compound & space group & system & method & remark & result \\
\hline
ordered CdSe0.5Te0.5 & #3 & V_Se⁰ (site 2 of 2), 24-atom host supercell & r²SCAN & - & mean outward relaxation of the nearest neighbours around the defect -0.250 Å; maximum host-atom displacement Δr_max 0.859 Å \\
ordered In0.5Ga0.5S & #160 & - & LDA & - & V/N 22.6 Å3/atom \\
RbNaHI & #99 & (1 1 0) facet, 12.3 Å slab & AM05 & - & specific surface energy 0.09 J/m^2 \\
Fe2CoPd & #123 & (1 1 0) facet, 3.9 Å slab & LDA & doubtful: it includes the strain energy of another functional's geometry & specific surface energy 2.47 J/m^2 \\
VTaC2 & #166 & (10-10) facet, 3.5 Å slab & LDA & - & average nearest-neighbor distance ⟨d_NN⟩ 2.018 Å; film thickness t from the outermost nuclear positions 2.173 Å; min. internuclear distance 1.968 Å \\
ordered Hf0.8Zr0.2Se2 & #12 & 2D slab, 2-layer slab & LDA & - & valence band maximum below the vacuum level 5.88 eV \\
Li4MnFe3As4O16 & #6 & - & HSE06 & not the ground state & maximum atom-resolved spin moment 4.609 μB \\
VNbO4 & #109 & (1 1 0) facet, 4.7 Å slab & r²SCAN & - & electron affinity χ 4.77 eV \\
Hf3Zr4C2N5 & #107 & - & SCAN & - & electronic DOS in a window of about ±0.4 eV centered on the Fermi energy 0.252 states/eV per atom \\
LiInO2 & #141 & (1 1 0) facet, 4.6 Å slab & TPSS & - & electron affinity χ 3.71 eV \\
WSSe & P-3m1 & sheet, 2 layers & PBE+D3(BJ) & - & average nearest-neighbor distance ⟨d_NN⟩ 2.455 Å; thickness excluding van der Waals radii 9.582 Å; average interlayer distance d 6.377 Å \\
CaHgF4 & #65 & - & PBE+D3 & - & V/N 16.9 Å3/atom \\
MnCuCdAl & P4mm & (110) surface, 8.0 Å film & LDA & - & electronic DOS in a window of about ±0.2 eV centered on the Fermi energy 0.573 states/eV per atom; spin polarization near E_F -33.11 %; maximum atom-resolved spin moment 3.667 μB \\
ordered Zn0.75Cd0.25O & #221 & - & PBE & - & V/N 11.2 Å3/atom \\
Cd4MgZnSe2Te4 & #156 & - & PBE & doubtful: it includes the strain energy of another functional's geometry & enthalpy of mixing ΔH_mix from the P3m1 end members Cd2ZnSeTe2 and Cd2MgSeTe2 -17.60 meV/atom \\
PtSb & - & (10-10) surface slab, approximately 11 Å thick, with Pb on the outermost Sb sites & PBE & - & WF 3.85 eV \\